DFT results

HSE run on trigonal K2SO3 (potassium sulfite) [P-3m1] finished: magnetic moment per atom = 0.00 μB/atom